Simulation summary

[HSE06@PBE] Sb2Se2Te (R-3m), +2% (0001) biaxial strain: calculated E_g = 0.41 eV
[PBE+U] Sr2RuCrO6 (I4/m): net magnetization = 0.00 μB per atom
[DFT-LDA] HgGaSSe, sheet: near-Fermi-level density of states (DOS, window half-width ≈ 0.2 eV) = 0.320 states/eV per atom
[PET-OMat-S (machine-learned potential)] NaBiTe2 (P4/mmm): lowest zone-center optical phonon frequency (negative if imaginary) = -112.0 cm⁻¹